DFT results

Task: estimate the EAM (force field) result for L10 PdNi.
Answer: K_0 155 GPa

Task: estimate the PET-MAD-S 1.6 (machine-learned potential) result for InRaO6I [P312].
Answer: K_0 81 GPa

Task: estimate the DFT (PBEsol) result for SnPtSc [F-43m].
Answer: K_0 120 GPa

Task: estimate the vdW-DF-C09 result for AlIrF6 [R-3].
Answer: K_0 76 GPa

Q: What does PET-OMAD-S (machine-learned potential) give for ZrTiB4 [P6/mmm]?
A: The K_0 is 224 GPa.

Task: estimate the PET-MAD-S 1.6 (machine-learned potential) result for InGaAl3Sb5 [Imm2].
Answer: K_0 49 GPa

Q: What does DFT (PBEsol) give for InGa2PAs2 [Cm]?
A: The K_0 is 68 GPa.

Task: estimate the PET-OMat-S (machine-learned potential) result for Ba4N2ClI [R-3m].
Answer: K_0 37 GPa

Task: estimate the r2SCAN meta-GGA result for Cd2Ge2PAs3 [C2].
Answer: K_0 64 GPa

Task: estimate the PET-OMAD-S (machine-learned potential) result for Ag2BeSiS4 [I-4].
Answer: K_0 76 GPa

Q: What does DFT (PBEsol) give for HfTaAg [P4/nmm]?
A: The K_0 is 151 GPa.

Task: estimate the rVV10 result for I8BrCl3 [P1].
Answer: K_0 12 GPa

Q: What does HSE06 hybrid DFT give for W3Ta [Immm]?
A: The K_0 is 298 GPa.

Q: What does DFT (PBEsol) give for MoTiN [P4/mmm]?
A: The K_0 is 276 GPa.

Task: estimate the DFT (PBEsol) result for filled beta-cristobalite-type CsTaN2 [Fd-3m].
Answer: K_0 109 GPa

Task: estimate the PET-MAD-S 1.6+D3(BJ) (machine-learned potential) result for Ca4I5Cl3 [Cm].
Answer: K_0 14 GPa

Task: estimate the MACE-MPA-0 (machine-learned potential) result for AlAu5 [Cmmm].
Answer: K_0 127 GPa

Task: estimate the MACE-MPA-0 (machine-learned potential) result for PtV7 [Im-3m].
Answer: K_0 210 GPa

Q: What does PET-OMAD-S (machine-learned potential) give for Cu2ZnBr4 [P-42m]?
A: The K_0 is 28 GPa.

Q: What does rVV10 give for SnZrHfTe6 [P3m1]?
A: The K_0 is 29 GPa.

Task: estimate the DFT (PBEsol) result for Ba3STe2 [P-3m1].
Answer: K_0 36 GPa

Q: What does DFT-LDA give for ZnRb2O2 [I4/mmm]?
A: The K_0 is 40 GPa.

Q: What does optB88-vdW give for PtSr2H4 [I4/mmm]?
A: The K_0 is 46 GPa.

Task: estimate the DFT (PBEsol) result for CsRbI2S6 [Pm].
Answer: K_0 14 GPa